According to PBEsol+D3(BJ), monoclinic Cd2ZnSeSTe (space group Cm, no. 8) (remark: doubtful: it includes the strain energy of another functional's geometry) has an enthalpy of mixing ΔH_mix from the P3m1 end members Cd2ZnS2Te and Cd2ZnSe2Te of -0.115 meV/atom.